First-principles data

| Crystal | Space group | Case | Functional | Remark | Result | measured |
|---|---|---|---|---|---|---|
| BiCo₂O₆ | P3̄1m, trigonal | (112̄2) slab, slab: large | r2SCAN | - | meta-GGA (r2SCAN) adsorption energy for *H -2.19 eV | - |
| Y₄N₃ | C2/m, monoclinic | (101) slab | r2SCAN | - | workfunction 2.09 eV | - |
| Ag₂GaAlS₄ | I4̄, tetragonal | - | GLLB-SC | - | calculated Eg,dir − Eg (GLLB-SC) 0.00 eV | - |
| Bi₂₄PtSb₇Se₄₈ | Cm, monoclinic | - | r2SCAN+rVV10 | - | calculated density 7.02 g cm⁻³; formation energy with respect to competing phases 49 meV/atom; E_coh 3.06 eV/atom | - |
| Ba₂CaO₃ | P3̄m1, trigonal | (101̄2) slab | r2SCAN+rVV10 | - | semi-local DFT electron affinity (EA) 0.99 eV; ionization potential (semilocal DFT) 3.63 eV | - |
| Hf5BN4 | I4/m | - | r2SCAN | −0.48 eV on another face | meta-GGA (r2SCAN) adsorption energy for *H -0.20 eV | - |
| LaZn₃Ge | Cmcm, orthorhombic | - | PBEsol | - | weighted surface energy of the Wulff shape 1.15 J/m^2; dominant facet family's share of the equilibrium crystal shape (ECS) area 35 %; degree of flatness of the equilibrium particle shape 1.09; elongation of the equilibrium crystal habit 1.02; Wulff crystal sphericity 0.95; formation energy at a particle size of 5 nm -0.325 eV/atom | - |
| hafnium zirconate | P1̄, triclinic | As atom occupying a Hf lattice site (As_Hf) | the study of a defect in HSE06 (with r2SCAN's lattice and size correction) | - | donor level below the CBM (HSE06) 3.13 eV; defect acceptor charge transition level (CTL) relative to EV from the HSE06 hybrid functional 2.30 eV; HSE06-calculated depth ΔE of the deepest defect level from the closer of Ec and Ev 2.30 eV | - |
| MgHg₂Cd₂Te₅ | I4̄m2, tetragonal | Rb in an interstitial position (Rbᵢ) | r2SCAN+rVV10 | may include the filling of a band, with the framework broken | binding energy for single-Rb insertion 0.35 eV | - |
| Mg₄VO₅ | C2/m, monoclinic | - | HSE06 | - | calculated minimum vertical gap between the valence and conduction bands 3.43 eV; calculated density 4.02 g cm⁻³; formation energy with respect to competing phases 1 meV/atom | - |
| Rb₂Ca(CO₃)₂ | R3̄m, rhombohedral | - | r2SCAN+rVV10 | - | shear elastic modulus 22 GPa; Young's modulus 57 GPa | - |
| monoclinic SiAs | C2/m | - | r2SCAN | - | calculated density 3.54 g cm⁻³; formation energy with respect to competing phases -39 meV/atom; E_coh 3.89 eV/atom | density = 3.76 g/cm³ |
| Y₃Mg₂Cd | P3̄m1, trigonal | - | r2SCAN | - | mean atomic volume 27.1 Å³ per atom | - |
| InSb3Se6 | P21/m | - | HSE06 | - | calculated bandgap energy 0.63 eV | - |
| Na₃TlFe₂O₆ | C2/m, monoclinic | (101̄) slab | r2SCAN+U | - | ionization potential 4.53 eV | - |
| TaCo | R3̄m, rhombohedral | - | r2SCAN | - | incompressibility 201 GPa | - |